A substitutional yttrium dopant (Y_C) in cubic diamond (C) (charge +2, spin 3/2, about C3v symmetry, nucleus: C with 4 C at 1.52 to 1.54 Å, 3.57 Å from the atom with the most spin, mean of 6 alike) was studied in PBEsol on HSE06 geometries (remark: the ground state is unsure), where its ¹³C isotropic hyperfine parameter a_iso equals 3.95 MHz, its dipolar part of the ¹³C hyperfine interaction, (A∥ − A_iso)/2 equals 0.82 MHz and its ∫(ρ↑ − ρ↓) dV over the atom's Voronoi cell equals 0.017 electrons.

Within PBEsol on HSE06 geometries, interstitial silicon (Si_i) in 4H-SiC (4H polytype, charge +1, spin 1/2, about C1 symmetry, nucleus: C with 5 Si at 1.84 to 2.05 Å, 2.02 Å from the atom with the most spin) (remark: this charge is never the stable one; probably depends on the cell's size; sensitive to the k-mesh) is found to have a ¹³C isotropic hyperfine parameter a_iso of 59.3 MHz, a dipolar part of the ¹³C hyperfine interaction, (A∥ − A_iso)/2 of -0.49 MHz and a ∫(ρ↑ − ρ↓) dV over the atom's Voronoi cell of 0.016 electrons.